[r2SCAN+rVV10] CsGdCuS3 [Cmcm]: calculated band gap = 0.00 eV
[GW (G0W0 from r2SCAN)] chalcopyrite CdSiSb2: calculated band gap = 0.93 eV
[r2SCAN+rVV10] CsTl2U3S8 [Cm]: calculated band gap = 0.30 eV
[DFT-HSE06] NaDyPd6O8 [Pm-3] (remark: 4f levels left out): calculated band gap = 0.47 eV
[DFT-HSE06] Li2TlMnCl6 [P-1]: calculated band gap = 1.13 eV
[r2SCAN+rVV10] Ti4SnTe8 [F-43m]: calculated band gap = 0.00 eV
[DFT-HSE06] allochalcoselite (PbCu6O2(SeO3)2Cl5): calculated band gap = 2.37 eV
[DFT-HSE06] Na2Co2B12O21 [C2/c]: calculated band gap = 4.86 eV
[DFT-HSE06] Ba3ScNp2O9 [Cm]: calculated band gap = 2.46 eV
[DFT-HSE06] Ba2PbOsO6 [P-1]: calculated band gap = 0.57 eV
[DFT-HSE06] Fr2ReCl6 [Fm-3m]: calculated band gap = 3.02 eV
[DFT-HSE06] LiCo(CO3)2 [R-3]: calculated band gap = 4.24 eV
[DFT-HSE06] Mn3Fe2V(PO4)6 [P1]: calculated band gap = 1.25 eV
[DFT-HSE06] kaliochalcite (KCu2H3S2O10): calculated band gap = 4.17 eV
[DFT-HSE06] Cs2BaPaSe4 [P2/m]: calculated band gap = 2.21 eV
[DFT-HSE06] K2Ag2BaCl6 [C2/m]: calculated band gap = 4.44 eV
[DFT-HSE06] ScIrF6 [R-3]: calculated band gap = 4.24 eV
[DFT-HSE06] RbBe2PuF8 [R32]: calculated band gap = 3.75 eV
[r2SCAN+rVV10] C12H12Br2CdN2O2 [P-1]: calculated band gap = 2.74 eV
[GW (G0W0 from r2SCAN)] MgVO2 [R-3m]: calculated band gap = 2.76 eV
[DFT-HSE06] Cs2OsI2Cl4 [I4/mmm]: calculated band gap = 1.28 eV
[DFT-HSE06] RbHgAsCl6 [P312]: calculated band gap = 3.78 eV
[DFT-HSE06] CuMgCl3 [P2_1/m]: calculated band gap = 3.81 eV
[DFT-HSE06] LaScNiP2 [P63mc]: calculated band gap = 0.07 eV